Calculated properties

PBEsol gives Cs2CaI3Cl (space group Immm) a volume of 44.4 Å³/atom. SevenNet-0 (machine-learned potential) gives CdAgCl<sub>3</sub> (space group #162) an energy of formation of -0.92 eV/atom.